Computed values

Compound & System & Theory & Remark & Energy cost of removal at the easiest site found, with any ligands abstracted from the surface [eV] \\
\hline
initially bare ZrN(100), after replacing 4.8 N per nm² by O & removal of one surface atom as Zr(g), 0.84 nm² cell & rev-vdW-DF2//r²SCAN+rVV10 & not checked against measurements; an upper bound & 7.89 \\